Simulation summary

Q: What does PBE0 give for the (110) surface of Si2N2O [Cmc21] (4.7 Å film)?
A: The calculated lowest direct bandgap is 5.779 eV.